Crystal	Theory	Remark	Result
InAs(100) with a TiN overlayer	r²SCAN with HSE06 band edges	this method failed a lab check: a barrier's change between two contacts on one III–V crystal; this method failed a lab check: a barrier's change between two nitrides or other such compounds on Si or Ge	n-type Schottky barrier height -0.48 eV; p-type Schottky barrier height 0.73 eV
orthorhombic BaI2(001)/monoclinic Y2SiO5(20-1) heterostructure	r²SCAN+rVV10 with HSE06 band edges	-	ΔE_v (BaI2 relative to Y2SiO5) 1.30 eV; ΔE_c (BaI2 relative to Y2SiO5) -1.36 eV